With DFT-HSE06, we obtain for interstitial tungsten in molybdenite (molybdenum(IV) sulfide) [P6_3/mmc] a d_min(W–S), q = +3 of 2.44 Å, a d_min(W–S), q = +2 of 2.43 Å, a d_min(W–S), q = +1 of 2.41 Å, a d_min(W–S), q = 0 of 2.25 Å, a d_min(W–S), q = -1 of 2.21 Å and a d_min(W–S), q = -2 of 2.20 Å.